We ran DFT (r2SCAN) on V_O near the a-Hf₀.₅Zr₀.₅O₂/a-SiO₂ interface (1.2 Å into the amorphous Hf0.5Zr0.5O2 from interface 1, total charge +1, reaction: H in the O vacancy → the vacancy + H on a nearby anion) (remark: one path at one site in one model; not checked against measurements) and found that its forward barrier is 3.00 eV, its reverse barrier is 0.55 eV and its reaction energy (final less initial state) is 2.45 eV. When a single Mo adatom at a B step (with a triangular microfacet) of Pt(111) is calculated with r2SCAN+rVV10 (remark: the adatom is metastable, as it's lower once it enters or rearranges the surface; the slab's magnetism may be an artefact), the energy at the step's foot relative to the terrace is -1.137 eV. We ran hybrid DFT (HSE06) on a N substitutional on O (N_O) in monoclinic HfO₂ (4e site, 3 Hf + 1 O neighbors, mean distance 2.19 Å) (remark: the host's gap may be too narrow; not checked against measurements) and found that its transition level above valence band (+4/+3) is 1.18 eV, its transition level below conduction band (+4/+3) is 4.50 eV, its transition level above valence band (0/-1) is 2.15 eV and its transition level below conduction band (0/-1) is 3.54 eV. We ran HSE06 on r2SCAN+rVV10 geometries on gallium and fluorine co-doped monoclinic Hf₀.₅Zr₀.₅O₂ (P21/c) with cation-site and anion-site dopant fractions of 6.25% and 3.12% respectively (0 GPa, Hf₁₅Zr₁₅Ga₂O₆₂F₂ quasirandom supercell, single configuration) (remark: not checked against measurements) and found that its highest filled level relative to the polar Pca21 phase's (aligned at the anions) is 0.04 eV and its lowest empty level relative to the polar Pca21 phase's (aligned at the anions) is -0.31 eV. We ran RPBE//rev-vdW-DF2 on O₂* dissociation to 2 O* on Si-terminated tetragonal MoSi₂(112) in the presence of preadsorbed oxygen (12.1 atoms/nm²) (slab area 1.24 × 10⁻¹⁴ cm² per cell) (remark: not checked against measurements; the surface itself rearranges; it may split as it lands; the layer rearranges into a higher form than its reference, and a lower one may exist; the layer has a lower arrangement that the search missed; may include a further rebuilding of the surface) and found that its reaction energy (each species adsorbed separately) is -3.22 eV. We ran r2SCAN ΔSCF on r2SCAN+rVV10 geometries on an O atom (bonded to O, and to Ti of the surface; one of 2 alike) of intact adsorbed O2 on bare (100) face of TiN (adsorbed at a surface density of 0.86 × 10¹⁴ per cm²) (remark: its lab check passed, but had no case like this) and found that its core-level O 1s binding energy (from the Fermi level, calibrated to one measured line) is 531.11 eV. When (ethylcyclopentadienyl)(pyrrolyl)ruthenium adsorbed on bare Co(0001) surface (supercell area 0.84 nm², p_gas = 10 Pa) is calculated with transition-state theory on optB88-vdW//r2SCAN+rVV10 (remark: not checked against measurements; crowded by its periodic images; the adsorbed molecule has a nearly broken bond), the log10 of the equilibrium fractional coverage by the intact molecule, ignoring reactions (250 °C) is 0.0. When Ag2ScAl (Fm-3m) is calculated with hybrid DFT (HSE06) (remark: not checked against measurements), the Fermi surface area summed over both spins is 20.7 Å⁻², the mean Fermi velocity is 7.74 ×10⁵ m/s and the density of states at the Fermi level is 0.320 states/(eV atom). We ran r2SCAN ΔSCF on r2SCAN+rVV10 geometries on a C atom (bonded to N and 2 C; C-N 1.36 Å, C-C 1.39 to 1.41 Å) of gaseous benzotriazole (isolated molecule) and found that its core-level C 1s binding energy (from the vacuum level, calibrated to one measured line) is 291.79 eV, its core-level C 1s binding-energy shift (relative to C bonded to 4 H in gaseous CH4) is 0.95 eV, its initial-state part of the C 1s shift (relative to C bonded to 4 H in gaseous CH4) is 2.24 eV and its final-state (screening) part of the C 1s shift (relative to C bonded to 4 H in gaseous CH4) is -1.29 eV. When the cleavage of the Ge–Ge bond in the Ge cluster model GeH₂(GeH₃)-GeH₃ by aqueous H₂F₃⁻ (reactants plus 3 explicit H2O, etchant conc. 1 M, direct non-adduct route) is calculated with ωB97M-V/SMD//B3LYP-D4 (remark: this method missed its lab check; ωB97M-V's barriers for Ge and SiGe are far above those from measured etch rates), the gas-phase electronic part of the Gibbs energy barrier at 25 °C is 77.4 kJ/mol, the continuum solvation part of the Gibbs energy barrier at 25 °C is 26.0 kJ/mol, the zero-point part of the Gibbs energy barrier at 25 °C is -7.2 kJ/mol, the thermal enthalpy part of the Gibbs energy barrier at 25 °C is 3.0 kJ/mol and the entropic (-TΔS) part of the Gibbs energy barrier at 25 °C is 48.6 kJ/mol. When the aqueous cleavage of the Si-H bond of Si(SiH3)(PH2)(OH)-H (a cluster model of silicon with phosphorus) by water (associative pathway in pure water, 3 extra explicit H2O) is calculated with PBE0-D3(BJ)/SMD//B3LYP-D4 (remark: this method missed its lab check; in ωB97M-V/SMD it lies below a neighboring minimum, so is no barrier from that side), the Gibbs energy of the first transition state relative to the separated reactants (Si-O forms and 2 H transfers, 25 °C) is 71.2 kJ/mol. When the exit-channel complex of the gas-phase TiCl₄ + H → TiCl₃ + HCl abstraction (spin multiplicity 2) is calculated with PBE0-D3(BJ)//ωB97X-D3(BJ) (remark: not checked against measurements), the enthalpy at 298 K relative to the separated reactants is -92.8 kJ/mol.